First-principles data

## BaNaP [P-62m], free holes
HSE06+SOC results
max. power factor/τ (T = 300 K): 4.4 ×10¹⁰ W/(m K² s)
max. power factor/τ (T = 600 K): 17 ×10¹⁰ W/(m K² s)
max. power factor/τ (T = 900 K): 32 ×10¹⁰ W/(m K² s)

## alpha-Bi2O5Se [Aem2], conduction-band electrons
HSE06+SOC results
max. power factor/τ (T = 300 K): 5.5 ×10¹⁰ W/(m K² s)
max. power factor/τ (T = 600 K): 12 ×10¹⁰ W/(m K² s)
max. power factor/τ (T = 900 K): 15 ×10¹⁰ W/(m K² s)